Calculated properties

| crystal | space group | theory | volume per atom [Å3/atom] |
|---|---|---|---|
| MgZnHfTiN$_4$ | P2/m | r2SCAN | 10.5 |